First-principles data

[optB88-vdW//rev-vdW-DF2] the reaction Ru(EtCp)(dmpd)* → Ru(EtCp)* + dmpd* on Ru(10-11), dmpd: 2,4-dimethylpentadienyl (remark: the same calculation in rev-vdW-DF2 missed its lab check; the path may rise further; only an estimate, as no saddle converged): reaction barrier measured from the adsorbed reactant = 0.52 eV, apparent activation barrier, referenced to the gas-phase reactant = -1.23 eV
[optB88-vdW//rev-vdW-DF2] the reaction CCCHCHCC* → CCCHCCC* + H* on Mo(321) (remark: the same calculation in rev-vdW-DF2 missed its lab check): reaction barrier measured from the adsorbed reactant = 1.10 eV